compound	symmetry	method	near-Fermi-level density of states (DOS, window half-width ≈ 0.4 eV) [states/eV per atom]
tetragonal nickel indium phosphide (Ni<sub>8</sub>In<sub>2</sub>P)	P4/mmm, No. 123	HSE	0.365